DFT results

| Formula | System | Method | Remark | Core-level Cl 2p3/2 binding-energy shift (relative to Cl bonded to Si in gaseous Si2Cl6) [eV] |
|---|---|---|---|---|
| ($\bar{1}$11) face of monoclinic-phase HfO$_2$ hydroxylated to 2.3 terminal and 2.3 bridging OH nm⁻² with 2.3 coadsorbed H$_2$O nm⁻² | Cl atom (bonded to Hf of the surface; accepting an H bond from O; Cl-surface Hf 2.60 Å) of reacted Si2Cl6 (split into Cl4Si2 (on O) and 2 × Cl (on Hf)), 0.76 nm⁻² coverage | HSE06 ΔSCF on r2SCAN+rVV10 geometries | not checked against measurements; other products may be lower | -3.31 |